crystal & case & functional & remark & result \\
\hline
Al(CH₃CH(CH₂)CH₃)Br₂* → AlBr₂* + CH₃CH(CH₂)CH₃* on the Al-terminated Al₃Ti(110) surface & - & r2SCAN+rVV10//rev-vdW-DF2 & this method puts whole depositions too far uphill & reaction energy at infinite separation of the adsorbed species 0.33 eV \\
an isolated pair of neutral Cr and Ir atoms & lowest electronic state found, relative to the separate atoms & scalar-relativistic MP2 & not checked against measurements; lacks spin-orbit coupling, which matters here & two-body interaction energy at 1 Å separation 132.2 eV; two-body interaction energy at 1.1 Å separation 76.90 eV; two-body interaction energy at 1.2 Å separation 43.05 eV; two-body interaction energy at 1.8 Å separation -1.607 eV \\
the gas-phase protolysis Rh(Me-amd)(CO)2 + HCOOH → Rh(HCOO)(CO)2 + HMe-amd & HMe-amd: N,N'-dimethylacetamidine, Me-amd: N,N'-dimethylacetamidinate & ωB97X-D3(BJ) & - & length of the newly formed Rh–O bond in the first product 2.11 Å; Mayer bond order (MBO) of the newly formed Rh–O bond in the first product 0.84; charge on Rh in the first product from Hirshfeld population analysis 0.28 e; new H–N bond length in the second product 1.00 Å; H-N Mayer BO (bond formed, product 2) 0.97 \\
the gas-phase protolysis SiHCl3 + N2H4 → SiCl3NHNH2 + H2 & - & transition-state theory with Eckart tunneling on PBE0-D3(BJ)//ωB97X-D3(BJ) & the same calculation in ωB97M-V missed its lab check on rates & log10 k at 100 °C (high-pressure limit, k in cm³ molecule⁻¹ s⁻¹) -30.6; log10 k at 200 °C (high-pressure limit, k in cm³ molecule⁻¹ s⁻¹) -27.3; log10 k at 300 °C (high-pressure limit, k in cm³ molecule⁻¹ s⁻¹) -25.1; log10 k at 400 °C (high-pressure limit, k in cm³ molecule⁻¹ s⁻¹) -23.4 \\
a free-standing (100) film of 6 cation layers cut from antipolar orthorhombic (Pbca) HfO2 & indexed on a 10.0 × 5.2 × 5.0 Å cell, with 1 HCl taken up on each face per 26 Å² cell & r2SCAN+rVV10 & not checked against measurements & layer-averaged bond length for cation layer 1 (layer 1 outermost, both faces averaged) 2.135 Å; layer-averaged bond length for cation layer 2 (layer 1 outermost, both faces averaged) 2.130 Å; layer-averaged bond length for cation layer 3 (layer 1 outermost, both faces averaged) 2.133 Å \\
OH-terminated amorphous SiO₂ (4.1 OH nm⁻²) & Hf(NO3)4 adsorbed on a full inhibitor layer of acetic acid (bound by AcOH + OH* → C2H3O2* + H2O; 3.4 per nm²), A = 1.45 nm², P = 10 Pa & transition-state theory on rev-vdW-DF2//r2SCAN+rVV10 & not checked against measurements; one patch of a glass that a learned potential made; the slab has a lower form; with estimated vibrations & log10 θ_mol,eq (fractional, non-reactive) at 250 °C -4.7 \\
Fe + Br⁺ dissociation channel of gas-phase FeBr⁺ & - & ωB97M-V//ωB97X-D3(BJ) & not checked against measurements; includes a large, rough spin-orbit shift & energy of dissociation at 0 K 6.66 eV \\
a-InGaZnO₄ (low density, 5.53 g/cc) & O atom (bonded to 1 In and 2 Ga; 2.41 Å from the defect) at an O vacancy (charge +2; the missing O was bonded to 1 In, 2 Ga and 1 Zn; nearest metals In at 2.4 Å, Ga at 2.5 Å, Zn at 2.5 Å, Ga at 2.7 Å and Ga at 3.3 Å) & r2SCAN meta-GGA & such values missed their lab check; a learned potential made the glass & ¹⁷O quadrupolar coupling constant C_Q 6.47 MHz; EFG asymmetry parameter η 0.31 \\
gas-phase reaction AlCl2(NHEt) → AlHCl2 + HN=CHMe & - & ωB97M(2)//PBE0-D3(BJ) & not checked against measurements; the saddle lies below the separated products & one-step activation enthalpy at 298 K 148.0 kJ mol⁻¹ \\
CH3NCH adsorbed on Al-terminated Al3Ta(110) & - & r2SCAN+rVV10//rev-vdW-DF2 & the same calculation in rev-vdW-DF2 missed its lab check & formation energy referenced to gas-phase CH₄, NH₃ and H₂ 2.42 eV \\
the reaction NBN* → BN* + N* on Ru(10-15) & - & rev-vdW-DF2 & not checked against measurements & reaction energy at infinite separation of the adsorbed species -0.64 eV \\
gas-phase reaction GeCl2(OH)2 → GeCl2(OH) + OH & - & a collision-limit estimate on PBE0-D3(BJ) & not checked against measurements & log10 of an upper bound on the high-pressure rate constant in s⁻¹ at 200 °C -25.7; log10 of an upper bound on the high-pressure rate constant in s⁻¹ at 300 °C -18.0; log10 of an upper bound on the high-pressure rate constant in s⁻¹ at 400 °C -12.6 \\
antimony incorporated substitutionally at one lattice site 1.9 Å into ferromagnetic cobalt from its (0001) surface & - & rev-vdW-DF2 & this method missed its lab check on pure metals & substitutional formation energy E_f (μ_Sb from gaseous SbH₃ minus 3/2 H₂, μ_Co from ferromagnetic solid Co) -0.40 eV; energy of segregation from the corresponding site 4.0 Å deep to this site (negative if favorable) 0.24 eV \\
the gas-phase dissociative ionization e⁻ + HfCl3(NEtMe) → HfCl3⁺ + NEtMe + 2 e⁻ & - & B2GP-PLYP-D3(BJ)//ωB97X-D3(BJ) & not checked against measurements & thermochemical onset at 0 K 12.11 eV \\
attack of aqueous NH₃ on SiH(SiH₃)₂–H (molecular model of Si) with Si–H bond rupture & reactants plus 3 explicit H2O, etchant conc. 1 M, direct non-adduct route & DLPNO-CCSD(T)/CBS//B3LYP-D4 plus ωB97M-V/SMD solvation & this method missed its lab check & complexation free energy at 25 °C (reactant complex minus separated reactants) 31.3 kJ mol⁻¹; G(intermediate) − G(separated reactants) at 25 °C (bond broken, new group on the center) 165.1 kJ mol⁻¹; relative free energy of the product complex (PC) at 25 °C, with the sum of the isolated reactants set to zero 19.1 kJ mol⁻¹ \\
surface-bound OH on the mixed Al/Ir-terminated (110) plane of IrAl & cell cross-section 1.02 nm^2 & r2SCAN+rVV10//rev-vdW-DF2 & not checked against measurements; lies above a mixture of thinner and denser layers in rev-vdW-DF2 & E_f per adsorbate at 5.9 nm⁻² (average, referenced to H₂O(g) and H₂(g)) -0.71 eV; E_f per adsorbate at 7.8 nm⁻² (average, referenced to H₂O(g) and H₂(g)) -0.74 eV \\